* CuAgCdSiTe$_{4}$ [No. 82]: HSE06 density 5.710 g/cm^3, average nearest-neighbour interatomic distance 2.616 Å, a 6.260 Å, c-axis length 12.20 Å, mean distance between the cadmium site and the 4 closest atoms 2.871 Å